First-principles data

DFT (PBE) predicts that orthorhombic WGeSi [Cmmm] (-2.4% (001) biaxial strain) has a lattice constant a of 4.542 Å, a lattice constant b of 7.882 Å, a lattice constant c of 4.689 Å, a density of 11.26 g/cm³, a mean distance to the nearest neighbour of 2.600 Å and a shortest distance from Si to its first shell of neighbours of 2.561 Å. DFT (r2SCAN) predicts that Zr2Mo2C3Si [P63mc] (-3% uniaxial strain along [0001]) has a lattice constant a of 3.236 Å, a lattice constant c of 22.46 Å, a density of 7.151 g/cm³, a mean distance to the nearest neighbour of 2.258 Å, a shortest distance from Si to its first shell of neighbours of 2.543 Å and a longest distance from Si to its first shell of neighbours of 2.766 Å. DFT (PBEsol) predicts that rhombohedral NiCoSi4 [R-3m] (P = 16 GPa) has a lattice constant a of 3.679 Å, a lattice constant c of 36.14 Å, a density of 5.410 g/cm³, a mean distance to the nearest neighbour of 2.227 Å and a mean distance from the Ni site to its 8 nearest neighbours of 2.268 Å. DFT (PBEsol) gives rhombohedral ordered PbS0.2Se0.4Te0.4 [R3m] (-1.2% (0001) biaxial strain) a lattice constant a of 4.330 Å, a lattice constant c of 54.32 Å, a density of 8.367 g/cm³, a mean distance to the nearest neighbour of 3.051 Å, a shortest distance from Se to its first shell of neighbours of 3.043 Å and a longest distance from Se to its first shell of neighbours of 3.057 Å.